Calculated properties

optB88-vdW//rev-vdW-DF2 gives Si<sub>2</sub>Cl<sub>6</sub>* splitting into 2 SiCl<sub>3</sub>* on Si-terminated NbSi<sub>2</sub>(10-12) precovered with 13.7 F per nm² (1.53 nm² cell) (remark: the same calculation in rev-vdW-DF2 missed its lab check on clean surfaces' barriers; the barrier may be too high, as the path starts above the reactants' lowest state; the surface itself rearranges; the layer rearranges into a higher form than its reference, and a lower one may exist; may include a further rebuilding of the surface; no saddle, and the path may rise further) an apparent activation energy along the proposed path, relative to the reactant in the gas phase of 2.51 eV.